Simulation summary

Si(100)(2×1) with H–Si–Si–H dimers after taking up 1.7 × 10¹⁴ HCl/cm², recoil ejection of SiH2 from the surface, outward momentum normal to the surface imparted to the entire SiH<sub>2</sub> moiety, attached via 2 Si–Si bonds with its Si lying 1.82 Å beneath the topmost atom, 1.18 nm² simulation cell, 0 K
functional: r2SCAN+rVV10 on r2SCAN geometries
remark: the same calculation in r2SCAN missed its lab check on differences between elements' cohesive energies
energy to remove a neutral SiH<sub>2</sub> fragment to infinity without any relaxation: 5.32 eV

clean Si<sub>0.5</sub>Ge<sub>0.5</sub>(100)-p(2×2) surface with buckled dimers, recoil ejection of Si from the surface, kick 50° from the outward normal at a random open azimuth to the Si atom, which has 3 Si-Ge bonds to the surface and lies 0.88 Å below the highest atom, 1.22 nm² cell at 0 K
functional: PBEsol on r2SCAN geometries
remark: not checked against measurements
energy cost of removing a neutral silicon atom with all atomic positions fixed: 6.21 eV

amorphous SiO2 with 4.1 Si-CH3 per nm², recoil ejection of H from the surface, kick along the outward normal to the H atom, which has 1 H-C bond to the surface and is outermost, 1.45 nm² cell at 0 K
functional: r2SCAN meta-GGA
remark: not checked against measurements; a learned potential made the glass
energy cost of removing a neutral hydrogen atom with all atomic positions fixed: 4.81 eV

β-Si<sub>3</sub>N<sub>4</sub>(0001) surface with 6.0 OH/nm² and 6.0 NH/nm², recoil ejection of H from the surface, momentum imparted along the outward normal to H lying 0.07 Å below the uppermost atom and held to the surface by 1 H-O bond, 1.50 nm² surface cell at 0 K
functional: r2SCAN+rVV10 on r2SCAN geometries
remark: not checked against measurements
energy cost of removing a neutral hydrogen atom with all atomic positions fixed: 5.18 eV